First-principles data

With r²SCAN molecular dynamics, we obtain for the recoil ejection of AlF from the surface of rearranged form of amorphous Al2O3 with F, then modified (O replaced by 2 F: 0.9 per nm²) (kick along the outward normal to the group AlF as a whole with ligands that it shared with its neighbours, which has 3 Al-O, 1 Al-F and 1 F-Al bonds to the surface and whose Al lies 3.95 Å below the highest atom, 1.11 nm² cell at 0 K, one trajectory after a recoil of 27.5 eV) (remark: a learned potential made the glass) a kinetic energy of the AlF along the normal (at 56.03 fs) of 3.86 eV, a kinetic energy of the AlF along the normal (at 69.13 fs) of 3.23 eV, a kinetic energy of the AlF along the normal (at 82.38 fs) of 2.75 eV, a kinetic energy of the AlF along the normal (at 97.37 fs) of 2.42 eV and a kinetic energy of the AlF along the normal (at 114.3 fs) of 2.21 eV.